Calculated properties

According to r2SCAN, BaIrCu2 (R3m) has an ε_2^inter(0.5 eV) of 21, an ε_2^inter(0.75 eV) of 23, an ε_2^inter(1 eV) of 21, an ε_2^inter(1.25 eV) of 15, an ε_2^inter(1.5 eV) of 15 and an ε_2^inter(2 eV) of 14.
According to r2SCAN, Lu3TlC (Pm-3m) has an ε_2^inter(3 eV) of 18 and an ε_2^inter(5 eV) of 8.1.
According to r2SCAN, Pt4Cd3Al (P4/mmm) has an ε_2^inter(0.5 eV) of 81, an ε_2^inter(0.75 eV) of 41, an ε_2^inter(1 eV) of 24, an ε_2^inter(1.25 eV) of 21, an ε_2^inter(1.5 eV) of 15 and an ε_2^inter(2 eV) of 13.
At the r2SCAN level, NbNi4Al3 (R-3m) shows an ε_2^inter(0.5 eV) of 48, an ε_2^inter(0.75 eV) of 39, an ε_2^inter(1 eV) of 24, an ε_2^inter(1.25 eV) of 27, an ε_2^inter(1.5 eV) of 26 and an ε_2^inter(2 eV) of 19.
According to r2SCAN, Y2IrZn16 (R3m) has an ε_2^inter(3 eV) of 15 and an ε_2^inter(5 eV) of 8.1.
According to r2SCAN, BaAu6Si2 (P4/mmm) has an ε_2^inter(0.5 eV) of 35, an ε_2^inter(0.75 eV) of 27, an ε_2^inter(1 eV) of 41, an ε_2^inter(1.25 eV) of 36, an ε_2^inter(1.5 eV) of 26 and an ε_2^inter(2 eV) of 19.
At the r2SCAN level, Y8Se3S4 (C2/m) shows an ε_2^inter(0.5 eV) of 77, an ε_2^inter(0.75 eV) of 43, an ε_2^inter(1 eV) of 35, an ε_2^inter(1.25 eV) of 26, an ε_2^inter(1.5 eV) of 15 and an ε_2^inter(2 eV) of 6.9.
According to r2SCAN+rVV10, CaEuTe2 (R-3m) has an ε_2^inter(0.5 eV) of 3.6, an ε_2^inter(0.75 eV) of 2.5, an ε_2^inter(1 eV) of 2.0, an ε_2^inter(1.25 eV) of 1.7, an ε_2^inter(1.5 eV) of 1.6 and an ε_2^inter(2 eV) of 0.79.
According to r2SCAN, Hf2VAl (P4/mmm) has an ε_2^inter(0.5 eV) of 36, an ε_2^inter(0.75 eV) of 31, an ε_2^inter(1 eV) of 22, an ε_2^inter(1.25 eV) of 21, an ε_2^inter(1.5 eV) of 23 and an ε_2^inter(2 eV) of 22.
According to r2SCAN, La2PdPtAl2 (Pmc21) has an ε_2^inter(3 eV) of 12 and an ε_2^inter(5 eV) of 7.8.
At the r2SCAN level, Pd5Sn (Cmme) shows an ε_2^inter(3 eV) of 9.9 and an ε_2^inter(5 eV) of 5.8.
At the r2SCAN level, Y6BiP3Se2 (C2/m) shows an ε_2^inter(0.5 eV) of 5.1, an ε_2^inter(0.75 eV) of 2.3, an ε_2^inter(1 eV) of 2.9, an ε_2^inter(1.25 eV) of 2.9, an ε_2^inter(1.5 eV) of 3.8 and an ε_2^inter(2 eV) of 5.1.
At the r2SCAN level, ScPdCu (I4mm) shows an ε_2^inter(3 eV) of 13 and an ε_2^inter(5 eV) of 11.
At the r2SCAN level, BaNiAs2 (Cmcm) shows an ε_2^inter(0.5 eV) of 42, an ε_2^inter(0.75 eV) of 34, an ε_2^inter(1 eV) of 23, an ε_2^inter(1.25 eV) of 18, an ε_2^inter(1.5 eV) of 16 and an ε_2^inter(2 eV) of 13.
According to r2SCAN, La2MgRh3As4 (P-4m2) has an ε_2^inter(0.5 eV) of 42, an ε_2^inter(0.75 eV) of 25, an ε_2^inter(1 eV) of 27, an ε_2^inter(1.25 eV) of 17, an ε_2^inter(1.5 eV) of 13 and an ε_2^inter(2 eV) of 11.
At the r2SCAN level, Zr6PtSn (Pm-3) shows an ε_2^inter(0.5 eV) of 76, an ε_2^inter(0.75 eV) of 60, an ε_2^inter(1 eV) of 51, an ε_2^inter(1.25 eV) of 45, an ε_2^inter(1.5 eV) of 49 and an ε_2^inter(2 eV) of 25.
According to r2SCAN, Au4ZnAl2 (Pbam) has an ε_2^inter(3 eV) of 11 and an ε_2^inter(5 eV) of 4.3.
At the r2SCAN level, Ba3Au2Sn4 (C2/m) shows an ε_2^inter(0.5 eV) of 30, an ε_2^inter(0.75 eV) of 25, an ε_2^inter(1 eV) of 18, an ε_2^inter(1.25 eV) of 18, an ε_2^inter(1.5 eV) of 18 and an ε_2^inter(2 eV) of 13.
At the r2SCAN+rVV10 level, BiSbP (P-1) shows an ε_2^inter(3 eV) of 20 and an ε_2^inter(5 eV) of 6.6.
According to r2SCAN, ordered Mg2IrGe0.5Si0.5 (P-6m2) has an ε_2^inter(0.5 eV) of 1.8, an ε_2^inter(0.75 eV) of 1.3, an ε_2^inter(1 eV) of 11, an ε_2^inter(1.25 eV) of 16, an ε_2^inter(1.5 eV) of 15 and an ε_2^inter(2 eV) of 13.
At the r2SCAN level, BaAg5In2 (Immm) shows an ε_2^inter(0.5 eV) of 62, an ε_2^inter(0.75 eV) of 36, an ε_2^inter(1 eV) of 33, an ε_2^inter(1.25 eV) of 33, an ε_2^inter(1.5 eV) of 26 and an ε_2^inter(2 eV) of 12.
At the r2SCAN level, La3Pd7Cu2 (R-3m) shows an ε_2^inter(0.5 eV) of 72, an ε_2^inter(0.75 eV) of 46, an ε_2^inter(1 eV) of 31, an ε_2^inter(1.25 eV) of 31, an ε_2^inter(1.5 eV) of 30 and an ε_2^inter(2 eV) of 22.
At the r2SCAN+rVV10 level, Au2AsTe (Cm) shows an ε_2^inter(3 eV) of 15 and an ε_2^inter(5 eV) of 7.8.
According to r2SCAN+rVV10, ThSbSe (P4/nmm) has an ε_2^inter(3 eV) of 11 and an ε_2^inter(5 eV) of 13.